r2SCAN+rVV10 predicts that the tetragonal Ba5In4Bi5 (112) surface (P4nc, No. 104) has a surface formation energy of 0.62 J m⁻².
r2SCAN meta-GGA gives the monoclinic In3PTe3 (001) surface (Cm, No. 8) a surface formation energy of 0.39 J m⁻².